## (110) surface of ZnF$_{2}$ with one extra ZnF$_{2}$ unit, ligand transfer F* + SiCl2(CH3)2 → Cl* + SiFCl(CH3)2, which hands Cl to the added Zn atom (originally bonded to 5 F), 1.65 nm² surface cell
r²SCAN+rVV10 results
Cl-Zn distance at the transition state (a bond that the reaction forms): 2.36 Å
Si-F distance at the transition state (a bond that the reaction forms): 2.21 Å
Si-Cl distance at the transition state (a bond that the reaction breaks): 2.20 Å
F-Zn distance at the transition state (a bond that the reaction breaks): 2.04 Å
lower bound on the transition state's imaginary frequency: 88 cm-1